Computed values

AgCd2GaSe4 (I-42m, #121), electrons in the conduction band by r2SCAN + spin-orbit coupling → absolute Seebeck coefficient S(T = 600 K) at doping level N = 1e+18 cm⁻³ -296 μV/K, absolute Seebeck coefficient S(T = 600 K) at doping level N = 1e+19 cm⁻³ -127 μV/K